Computed values

[ωB97M-V//r²SCAN+rVV10] clean monoclinic HfO₂(1̄11) surface, ligand transfer O* + GeF4 → O-GeF3* + F*, which hands F to a top Hf atom (originally bonded to 6 O), simulation cell with a 1.31 nm² cross-section parallel to the surface (remark: not checked against measurements; a higher saddle may lie on the way; the saddle covers only a later part of the step; the saddle covers only part of the step): reverse barrier = 0.00 eV